Calculated properties

O_i near the a-HfO2/a-In3GaZn2O8 interface, 5.1 Å inward from interface 1 in amorphous HfO2, bonded to 2 Hf + 1 O at q = 0 and to 3 Hf at q = -2, Fermi level at a-In3GaZn2O8 VBM, chemical potentials from O2 molecules
functional: HSE
remark: one site in one model; includes a wider rearrangement of the stack; not checked against measurements
defect formation energy in charge state -1: 2.10 eV